We ran DFT (r2SCAN) on Be2 K2 O9 Si3 (space group P2_1/c, no. 14) and found that its formation energy is -2.9 eV/atom.

When TiCu3Zn (space group Cmcm) is calculated with DFT (r2SCAN), the formation energy is -0.1 eV/atom.

We ran DFT (r2SCAN) on Br2 Eu7 H12 (space group P-6, no. 174) and found that its formation energy is -0.9 eV/atom.

We ran DFT (r2SCAN) on Ir4 La3 Sn13 (space group Pm-3n, no. 223) and found that its formation energy is -0.6 eV/atom.

When Cr1 Rh3 Se4 (space group P-43m, no. 215) is calculated with DFT (r2SCAN), the formation energy is -0.3 eV/atom.

When Ba1 O6 Te1 Ti1 (space group P-31c, no. 163) is calculated with DFT (r2SCAN), the formation energy is -2.5 eV/atom.

We ran r2SCAN+U on Cl6 Na1 Pu1 V1 (space group P-31c, no. 163) and found that its formation energy is -2.1 eV/atom.

We ran DFT (r2SCAN) on In6 Ir1 Mg2 Sc2 (space group P4/mmm, no. 123) and found that its formation energy is -0.4 eV/atom.

We ran DFT (r2SCAN) on Cu2 Mn1 Se4 Si1 (space group I-42m, no. 121) and found that its formation energy is -0.5 eV/atom.

When SrLaInO4 (space group Pca21) is calculated with DFT (r2SCAN), the formation energy is -2.8 eV/atom.

We ran DFT (r2SCAN) on Rh2 Sn4 Sr1 (space group Pnma, no. 62) and found that its formation energy is -0.6 eV/atom.

When Sb2SeS2 (space group C2/m) is calculated with r2SCAN+rVV10, the formation energy is -0.3 eV/atom.

When F6 Li1 Pd1 Sr1 (space group C2, no. 5) is calculated with DFT (r2SCAN), the formation energy is -2.8 eV/atom.

We ran DFT (r2SCAN) on H1 Hf1 Sb1 (space group P-6m2, no. 187) and found that its formation energy is -0.6 eV/atom.

We ran DFT (r2SCAN) on Ca2 Ge3 Ir4 Mg1 (space group P-4m2, no. 115) and found that its formation energy is -0.7 eV/atom.

We ran r2SCAN+rVV10 on CaAgScTe3 (space group C2/m) and found that its formation energy is -1.2 eV/atom.

When Rb2PaPuO6 (space group P4/mmm) is calculated with r2SCAN+U, the formation energy is -3.1 eV/atom.

When Li1 O2 Ru1 (space group Pnnm, no. 58) is calculated with DFT (r2SCAN), the formation energy is -1.4 eV/atom.

We ran DFT (r2SCAN) on Au2 Cu2 Hf1 (space group R-3m, no. 166) and found that its formation energy is -0.3 eV/atom.

We ran DFT (r2SCAN) on Au1 Ti1 Zr2 (space group P4_2/mmc, no. 131) and found that its formation energy is -0.3 eV/atom.

We ran DFT (r2SCAN) on C1 Hf6 Sn1 (space group R-3, no. 148) and found that its formation energy is -0.4 eV/atom.

When NaCaFe2Cl8 (space group P-1) is calculated with r2SCAN+U+rVV10, the formation energy is -1.6 eV/atom.

When Cs1 I6 Sn1 Tb1 (space group P312, no. 149) is calculated with r2SCAN+rVV10, the formation energy is -1.3 eV/atom.

We ran DFT (r2SCAN) on Ca1 Cs2 F6 Rb1 (space group Fm-3m, no. 225) and found that its formation energy is -2.9 eV/atom.

We ran DFT (r2SCAN) on CmAg5 (space group F-43m, no. 216) and found that its formation energy is -0.1 eV/atom.

We ran DFT (r2SCAN) on Cu1 Li1 O8 Y4 (space group Cmmm, no. 65) and found that its formation energy is -3.1 eV/atom.

We ran DFT (r2SCAN) on B2 Fe3 Ni1 (space group Fmm2, no. 42) and found that its formation energy is -0.2 eV/atom.

We ran DFT (r2SCAN) on C1 Cr3 Ta3 (space group Fd-3m, no. 227) and found that its formation energy is -0.2 eV/atom.

When Fe1 Se1 Te1 (space group P2/m, no. 10) is calculated with DFT (r2SCAN), the formation energy is -0.2 eV/atom.

When K1 Pu1 Sn1 Te3 (space group P2_1/m, no. 11) is calculated with r2SCAN+rVV10, the formation energy is -1.0 eV/atom.

When C16H22O10Pb2 (space group P-1, no. 2) is calculated with r2SCAN+rVV10, the formation energy is -0.6 eV/atom.

We ran r2SCAN+rVV10 on C12H12CuN2O2S (space group P-1, no. 2) and found that its formation energy is -0.1 eV/atom.